At the DFT-r2SCAN level, the (311) surface of BaAu2Cd3 in C2/m shows a work function of 3.33 eV. At the DFT-r2SCAN level, the hexagonal Sc6TcBi2 (10-10) surface in P-62m shows a work function of 3.18 eV. According to DFT-r2SCAN, the cubic Ti3Sn (211) surface in Pm-3n has a work function of 3.75 eV. At the DFT-r2SCAN level, the (10-12) surface of YRh3 in P63/mmc shows a work function of 3.80 eV. According to DFT-r2SCAN, the tetragonal Rh4Zn3Sb (100) surface in I4/mmm has a work function of 4.72 eV. At the DFT-r2SCAN level, the rhombohedral Ag6Cd (10-10) surface in R-3 shows a work function of 4.25 eV. According to DFT-r2SCAN, the orthorhombic NaHgIn4 (010) surface in Cmmm has a work function of 2.88 eV. At the DFT-r2SCAN level, the rhombohedral Sc4ZrO (01-12) surface in R-3m shows a work function of 3.48 eV. At the DFT-r2SCAN level, the monoclinic V5C2 (310) surface in C2/c shows a work function of 4.02 eV. At the r²SCAN+rVV10 level, the cubic LiRuIn2 (331) surface in Fm-3m shows a work function of 4.07 eV. At the DFT-r2SCAN level, the (201) surface of Ti4TaOs in C2/m shows a work function of 3.73 eV. At the DFT-r2SCAN level, the (112) surface of CaRhAl in Pnma shows a work function of 3.44 eV. According to r²SCAN+rVV10, the (0001) surface of CoTe2 in P-3m1 (no spin) has a work function of 5.11 eV. At the DFT-r2SCAN level, the orthorhombic Th3OsTe2 (013) surface in Pnma shows a work function of 3.22 eV. According to DFT-r2SCAN, the tetragonal ThSiTe (001) surface in I4/mmm has a work function of 5.07 eV. According to DFT-r2SCAN, the tetragonal ErB2C2 (101) surface in P4/mbm has a work function of 2.95 eV.